## a free-standing (112) film of 8 cation layers cut from tetragonal (P42/nmc) Hf0.5Zr0.5O2, indexed on a 3.6 × 3.6 × 5.2 Å cell, Hf and Zr in alternate planes, bare
PBEsol on r²SCAN+rVV10 geometries results
remark: not checked against measurements; the film left that phase as it relaxed, and what it became depends on the search
surface excess energy per unit area relative to the parent crystal, averaged over both sides: 1.417 J m⁻²
E_rel (reference: bulk monoclinic P21/c): 512.0 meV per cation
magnitude of the vacuum potential step across the slab: 0.00 eV

## substrate-free ultrathin HfO2 film (polar orthorhombic Pmn21 parent phase, (101) orientation, 6 cation layers), indexed on a 3.4 × 5.1 × 3.8 Å cell, 1×2 cell, with 1 × (O²⁻ added on the positive face and O²⁻ taken off on the negative face) per 52 Å² cell
one-shot HSE06 on r²SCAN+rVV10 orbitals and geometries results
remark: not checked against measurements; includes the effect of the field from its faces' net charge; it may have no barrier to the lower form; only metastable
surface excess energy per unit area relative to the parent crystal, averaged over both sides: 1.743 J m⁻²
E_rel (reference: bulk monoclinic P21/c): 610.2 meV per cation

## free-standing (001) slab of polar orthorhombic (Pca21) ZrO2 with 6 cation layers, polar axis c, with 2 × (O added as a peroxide) on each face per 27 Å² cell, faces named by its polarization as cut
PBEsol on r²SCAN+rVV10 geometries results
remark: not checked against measurements; the film left that phase as it relaxed, and what it became depends on the search
surface excess energy per unit area relative to the parent crystal and gaseous O2 at 0 K, averaged over both sides: 1.556 J m⁻²
energy with respect to the bulk monoclinic (P21/c) phase and isolated O2 at 0 K: 484.5 meV per cation
vacuum level step across the film (positive-polarization side minus negative-polarization side): -0.01 eV